GaAlSb2 (#115), biaxially strained by +2.4% in the (001) plane
functional: PBE+D3
total energy per atom referenced to zero strain: 8.366 meV/atom
avg. in-plane stress (+ = tension): 1.798 GPa